Computed values

Compound  Symmetry  Method  Electronic DOS in a window of about ±0.4 eV centered on the Fermi energy [states/eV per atom]
SnGe<sub>4</sub>Si<sub>9</sub>  R3m, #160  r2SCAN+SOC  0.070